Simulation summary

formula  symmetry  system  method  remark  result  observed
CdZn7S6Te2  Cm  neutral Cd interstitial, 32-atom cell, from the pure elements  SevenNet-0 (machine-learned potential)  -  formation energy 1.84 eV  -
ScPd5Al4 intermetallic  P4/mmm  W(Sc) defect, 1 in 4  r²SCAN  -  substitution energy 3.17 eV  -
CsCuS (cesium copper sulfide)  Cmcm  P(S) defect, 1 in 12  HSE06  -  calculated widest gap near the Fermi level 1.328 eV; calculated gap between filled and empty levels 1.284 eV; net spin moment of the cell 1 μB; largest spin moment on one atom 0.323 μB  -
FeSO4  Pnma  -  r²SCAN  -  largest spin moment on one atom 3.527 μB  FeSO4 (CrVO4 type, Cmcm): ordered moment 4.1 μB (for Fe)
La6GeP2Te3  P-1  -  r²SCAN  -  lattice constant a 4.423 Å; lattice constant b 9.036 Å; lattice constant c 10.06 Å  -
ordered CdSiP0.5As1.5  C2  -  rSCAN  -  hole mass (harmonic mean over directions) 0.191 m_e  -
NbWSe3Te  P3m1  As(Te) defect (site 2 of 2), 1 in 6  PET-OMat-S (machine-learned potential)  doubtful: it includes the strain energy of another functional's geometry  substitution energy 0.41 eV  -
Ti2TaMo6 intermetallic  C2/m  (010) slab, 13.2 Å film  rMS-RPBEl  doubtful: it includes the strain energy of another functional's geometry  surface energy 2.84 J/m²  -
Pt4AgZn5 intermetallic  P4/mmm  -  r2SCAN+SOC  -  calculated band gap 0.00 eV  -
BaPdP (barium palladium phosphide)  I41md  -  MACE-MPA-0 (machine-learned potential)  without LO-TO splitting  highest zone-center phonon 223 cm⁻¹  -
NbMoS3Se  Pm  freestanding sheet, 4 layers  r2SCAN+D3(BJ)  -  mean distance to the nearest neighbour 2.441 Å; height between the outermost atoms 21.57 Å; mean spacing of the layers 6.109 Å  -
MgCd2S3 (magnesium cadmium sulfide)  Cmc21  (010) slab, 3.5 Å film  r²SCAN  -  calculated band gap 3.01 eV  -
NbMoSi (niobium molybdenum silicide)  P-62m  Mn(Mo) defect, 16.7% Mn  HISS  -  density of states within about 0.4 eV of the Fermi level 0.225 states/eV per atom  -
V3Ru5 intermetallic  Pbam  -  MACE-MPA-0 (machine-learned potential)  -  lowest optical phonon at the zone centre (negative if imaginary) 72.50 cm⁻¹  -
RhCu8 intermetallic  I4/mmm  -  r2SCAN+SOC  doubtful: it includes the strain energy of another functional's geometry  formation energy 0.01 eV per atom  -
cubic BaF2  Fm-3m  (110) surface, 6.5 Å film  HSE06  -  electron affinity 0.58 eV  -